Task: estimate the DFT (PBEsol) result for IrBaGe (P2₁3, cubic).
Answer: N(E) within ~0.4 eV of E_F 0.626 states/eV per atom

Q: What does HISS give for CuTiZr (100) (P4/nmm, tetragonal) (7.6 Å film)?
A: The N(E) within ~0.2 eV of E_F is 0.637 states/eV per atom.

Task: estimate the DFT (r2SCAN) result for AuPtNb (001) (Cmcm, orthorhombic) (4.6 Å film).
Answer: calculated E_gap 0.0 eV

Task: estimate the r²SCAN+D3(BJ)-ATM result for a Cd dopant on a vanadium site in monazite-type lanthanum orthovanadate (1 in 4).
Answer: ΔE_sub 11.4 eV

Task: estimate the DFT (PBEsol) result for a (010) slab of Al₂Si₂O₇ (about 12 Å thick (on the ordered crystal's own axes)).
Answer: lattice parameter a 4.645 Å, b-axis lattice constant 5.838 Å, average nearest-neighbor distance 1.673 Å and vertical distance between the top and bottom atoms 11.04 Å

Task: estimate the DFT (PBEsol) result for a neutral Co antisite on the Ir site in Co₃IrSi₂ (Pmc2₁, orthorhombic) (24-atom cell).
Answer: N(E) within ~0.4 eV of E_F 0.929 states/eV per atom, DOS spin polarization near E_F -9.48 %, total magnetic moment per cell 4.565 μ_B and largest local spin magnetic moment μ_spin 0.619 μ_B

Task: estimate the optB86b-vdW result for a neutral As vacancy in AgIn3As2Se2 (P-4m2) (32-atom cell).
Answer: calculated E_gap (HOMO-LUMO) 0.000 eV

Task: estimate the r²SCAN+rVV10 result for Fe substituting for Cr in Cr2B (I4/mcm) (1 in 16).
Answer: N(E) within ~0.4 eV of E_F 0.746 states/eV per atom

Q: What does DFT (PBEsol) give for AuMn₂N (11-20) (R-3m, rhombohedral) (8.6 Å film)?
A: The average nearest-neighbor distance is 2.091 Å, the slab thickness d between the centres of the outermost atoms is 7.185 Å and the shortest interatomic contact is 1.841 Å.

Task: estimate the DFT (PBEsol) result for Sn₃Ru₂Fe (Imma, orthorhombic).
Answer: volume per atom 19 Å³/atom

Task: estimate the DFT (PBEsol) result for a free-standing 2D crystal of MnCaCl₆.
Answer: VBM depth below vacuum 7.7 eV

Task: estimate the OFR2 result for RbMgBi (P4/nmm).
Answer: m_h* (harmonic average over directions) 0.440 m₀

Q: What does mBEEF give for a Ti dopant on a Si site in dimagnesium silicate (Cmc2₁, orthorhombic) (1 in 10) (remark: doubtful: it includes the strain energy of another functional's geometry)?
A: The ΔE_sub is -1.2 eV.

Q: What does optB88-vdW give for Pb₂AlHf₅ (101) (I4/mcm, tetragonal) (12.3 Å film)?
A: The N(E) within ~0.2 eV of E_F is 0.964 states/eV per atom.

Q: What does r²SCAN+D3(BJ)-ATM give for RuSrSb₂ (100) (P4/nmm, tetragonal) (10.9 Å film)?
A: The surface energy σ is 1.2 J m-2.

Q: What does DFT (LDA) give for Nb₂ScB₆ (10-10) (P6/mmm, hexagonal) (4.6 Å film)?
A: The work function Φ is 4.8 eV.